Simulation summary

1. a free-standing (101) film of 3 cation layers cut from monoclinic (P21/c) HfO2, bare: PBEsol on r2SCAN+rVV10 geometries (remark: not checked against measurements; the film left that phase as it relaxed, and what it became depends on the search) slab energy in excess of the bulk crystal divided by the total area of both surfaces 1.222 J m⁻², energy measured from that of the bulk P21/c monoclinic structure 1038.4 meV per cation
2. slab model of the orthorhombic Pca21 Hf₀.₅Zr₀.₅O₂ (001) surface (free-standing, 6 cation layers), polar axis ∥ c, alternating Hf/Zr planes, 2 H₂O added per face per 26 Å², +/− faces from as-cut P: one-shot HSE06 on r2SCAN+rVV10 orbitals and geometries (remark: not checked against measurements; the film left that phase as it relaxed, and what it became depends on the search) surface excess energy per unit area relative to the parent crystal and gaseous H₂O at 0 K, averaged over both sides -0.152 J m⁻², relative energy ΔE taking the bulk m-phase (P21/c) and isolated H₂O at 0 K as zero 24.8 meV per cation